Calculated properties

ThFeNi2Pt2 (space group Amm2) / r²SCAN / ΔHf -0.59 eV/atom
KAtF4 (space group I4/mcm) / PBE0 / ΔHf -2.06 eV/atom